In-Ga-Zn oxide (amorphous, 2:1:3 metal atomic ratio), O atom (bonded to 1 In, 1 Ga and 1 Zn; 2.82 Å from the defect) at an O vacancy holding one H (charge -1; as H on metal; the missing O was bonded to 2 In, 1 Ga and 1 Zn; nearest metals In at 2.1 Å, Zn at 2.1 Å, Ga at 2.1 Å, In at 2.2 Å and Zn at 3.3 Å) by LAK on r2SCAN geometries (remark: such values missed their lab check; a learned potential made the glass; metals trap two of the electrons, and in HSE06 such forms are almost never as stable as charge +1; includes a lasting rearrangement of the glass; the sign means little, as η is near 1) → ¹⁷O quadrupole coupling C_Q (eQV_zz/h) -2.52 MHz
elementary step cyclo[C(C(C)(CH))CCC(CH3)(O)CHCH]* + O* -> cyclo[C(C(C)2)CCC(CH3)(O)CHCH]* + OH* on the Ru(10-11) surface by optB88-vdW//rev-vdW-DF2 (remark: not checked against measurements) → reaction energy E_rxn, non-interacting separate adsorbates 0.84 eV
two-atom system of uncharged Be and Rb in free space, lowest state found, E(AB) − E(A) − E(B) by scalar-relativistic r2SCAN (remark: not checked against measurements) → interatomic potential at 1.4 Å 10.36 eV, interatomic potential at 1.5 Å 7.639 eV, interatomic potential at 1.6 Å 5.826 eV, interatomic potential at 1.8 Å 3.758 eV, interatomic potential at 2 Å 2.394 eV, interatomic potential at 2.2 Å 1.425 eV
amorphous SiO2 surface bearing 4.1 OH groups per nm², reaction W(CO)6 → W(CO)5* + CO at a full inhibitor layer of (dimethylamino)trimethylsilane (bound by SiMe3(NMe2) + H* → SiC3H9* + C2H7N; 2.8 per nm²), supercell area of 1.45 nm² by ωB97M-V//r2SCAN+rVV10 (remark: not checked against measurements; an unconfirmed saddle; one patch of a glass that a learned potential made; the slab has a lower form) → ΔETS (vs. separated reactants) 1.31 eV, transition-state energy relative to the adsorbed state 1.92 eV, ΔETS, inhibited minus uninhibited surface, each at its best site 0.90 eV
bare CoSi2(111), ending in a Si-Co-Si trilayer, surface Si atom (bonded to 3 Co and 3 Si, and to C of the adsorbate; level with the adsorbate-free surface's top heavy atom) beside reacted ZnEt2 (split into C2H5Zn (on Co and Si) and C2H5 (on Si)), coverage 0.91 per nm² by r2SCAN ΔSCF on r2SCAN+rVV10 geometries (remark: its lab check passed, but had no case like this; other products may be lower) → Si 2p3/2 XPS peak position on a Fermi-referenced binding-energy scale calibrated with one measured line 98.93 eV, Si 2p3/2 chemical shift referenced to the substrate's own Si 2p3/2 line -0.46 eV, initial-state component of the Si 2p3/2 binding energy shift with respect to the substrate line -0.45 eV, relaxation contribution to the Si 2p3/2 chemical shift with respect to the substrate peak -0.01 eV
NiSi2(111) surface (Fm-3m, No. 225), fluorite-type structure, 15.5 Å slab, relaxed in the 1×1 cell, cut between atomic planes 1.55 Å apart, with Si outermost on both sides, for the Si atom 1.42 Å below the outermost atom by r²SCAN → out-of-plane displacement Δz from the bulk site (positive outward) 0.04 angstrom, lateral displacement relative to the bulk-terminated position 0.00 angstrom, Bader charge 0.52 e, nearest Si–Ni separation 2.308 angstrom
ZrCoP (Pnma), r2SCAN structure, axes b < a < c by GGA-PBEsol → ballistic conductance per unit area across the (111) plane 0.0716 ×10¹⁵ S/m²
gas-phase ion-pair dissociation e⁻ + PtS2 → PtS⁺ + S⁻ + e⁻ by CCSD(T)//ωB97X-D3(BJ) (remark: not checked against measurements) → thermodynamic energy threshold E_thr at 0 K 10.76 eV